Simulation summary

With DFT-HSE06, we obtain for In6Al3GaP10 (space group Pm) a calculated energy gap of 1.90 eV.
Calculations on monoclinic RhAgRu6 (space group P2/m) with WC yield a calculated energy gap of 0.00 eV.